gaseous SiH3Cl, name: chlorosilane by ωB97X-D3(BJ) => zero-point vibrational energy (ZPVE) 0.722 eV, min. harmonic vib. freq. 560 1/cm, highest harmonic vibrational frequency 2286 1/cm
gaseous AlCl2(OCH2CF3)⁺, doublet, cation of: dichloro(2,2,2-trifluoroethoxo)aluminium by ωB97X-D3(BJ) => zero-point vibrational energy (ZPVE) 1.335 eV